OSeZn₂ (space group P3m1, trigonal) by MACE-MPA-0 (machine-learned potential) => elastic constant C44 19.00 GPa, νH 0.393, polycrystalline longitudinal sound velocity 4.182 km s⁻¹, aggregate shear-wave velocity VS 1.754 km s⁻¹, elastic Debye temperature θD 226.7 K
Ge₂HfO₈Zr (space group P4̄m2, tetragonal) by MACE-MPA-0 (machine-learned potential) => elastic constant C44 50.95 GPa, νH 0.344, polycrystalline longitudinal sound velocity 6.440 km s⁻¹, aggregate shear-wave velocity VS 3.140 km s⁻¹, elastic Debye temperature θD 449.1 K
TlInBi2 (space group P4/mmm) by SevenNet-0 (machine-learned potential) => elastic constant C44 3.07 GPa
Fe₃O₆Sc (space group R3, rhombohedral) by CHGNet 0.3.0 (machine-learned potential) => elastic constant C44 52.80 GPa, νH 0.336, polycrystalline longitudinal sound velocity 6.656 km s⁻¹, aggregate shear-wave velocity VS 3.309 km s⁻¹, elastic Debye temperature θD 497.2 K